Simulation summary

Compound; Space group; System; measured; Method; Result
Cu3Au-type Ni3Mn; -; -; ordered moment 3.15 μB (for Mn, atomically ordered alloy, approximate value); r2SCAN meta-GGA; "density of states N(E) averaged over approximately E_F ± 0.4 eV 0.648 states/eV per atom; spin polarisation near the Fermi level -25.38 %; largest local spin magnetic moment μ_spin 3.620 Bohr magnetons"
Au2Rh6Ti; Immm, no. 71; -; -; DFT (PBEsol); "density of states N(E) averaged over approximately E_F ± 0.4 eV 1.127 states/eV per atom; E_mix (ref. TiRh8 and TiAu8, both I4/mmm) 24.57 meV per atom"
SnAu2Cu3; C2, no. 5; -; -; DFT (PBEsol); density of states N(E) averaged over approximately E_F ± 0.4 eV 0.278 states/eV per atom
AlZnCuCa; R3m, no. 160; -; -; r2SCAN meta-GGA; density of states N(E) averaged over approximately E_F ± 0.4 eV 0.390 states/eV per atom
BiIn2Mg; P4/mmm, no. 123; neutral C at an interstitial site, 32 atoms/cell; -; DFT-LDA; density of states N(E) averaged over approximately E_F ± 0.4 eV 0.418 states/eV per atom
Sc3Co2In4; P-6; Mn substituting for Co (6-fold site), 1 in 6; -; SOGGA11; "density of states N(E) averaged over approximately E_F ± 0.4 eV 0.624 states/eV per atom; spin polarisation near the Fermi level -21.47 %; total magnetic moment per cell 3.722 Bohr magnetons; largest local spin magnetic moment μ_spin 3.199 Bohr magnetons"
Pt3Cr; I4/mmm, no. 139; -; Pt3Cr (Pm-3m): ordered moment 2.22 μB (for Cr, 300 K, ordered alloy); HISS; "density of states N(E) averaged over approximately E_F ± 0.4 eV 0.629 states/eV per atom; largest local spin magnetic moment μ_spin 3.571 Bohr magnetons"
Rh4La2Ge3Si; P-4m2, no. 115; -; -; r2SCAN meta-GGA; density of states N(E) averaged over approximately E_F ± 0.4 eV 0.561 states/eV per atom